Computed values

LaCu₄Ni (Cmmm); SCAN; density of electronic states g(E) within roughly 0.4 eV on either side of the Fermi level: 0.499 states/eV per atom
Mg2CdZn2Te5 (Imm2), (010) surface, 8.9 Å film; HSE; E_vac − E_VBM: 5.97 eV